First-principles data

Compound; Symmetry; System; Method; Calculated band gap [eV]; experiment
orthorhombic Al₃BP₃Sb; Amm2, No. 38; -; DFT-LDA; 0.67; -
YSi2; P6/mmm; +2.25% shear strain between [1-100] and [11-20]; rSCAN; 0.00; unstrained YSi2 (phase not stated): band gap 0 eV (metallic, no gap)